{"formula": "Sn3O4", "sg": "P21/c", "case": "Pt substituting for Sn (6-fold site), 1 in 12", "xc": "BEEF-vdW", "substitution energy [eV]": 3.84}
{"formula": "Zr4TiZn5", "sg": "#123", "case": "(101)-oriented surface, 12.7-Å-thick slab", "xc": "PET-OMAD-S (machine-learned potential)", "surface energy [J/m²]": 1.94}